Task: estimate the r2SCAN+SOC result for Ag5 Sc4 Zr1 [P4/mmm].
Answer: density of states within about 0.2 eV of the Fermi level 0.880 states/eV per atom

Q: What does DFT-LDA give for Fe4 Nb1 Rh1 [F-43m] (tetrahedral spin order)?
A: The density of states within about 0.2 eV of the Fermi level is 1.645 states/eV per atom, the largest spin moment on one atom is 1.243 μB and the energy relative to the parallel start is 100.4 meV per Fe atom.